tetragonal SrCuSn3 in I4mm, no. 107, in the unit cell of SrCuGe3 / GGA-PBEsol / bulk resistivity × MFP, c direction: 63.68 10⁻¹⁶ Ω m²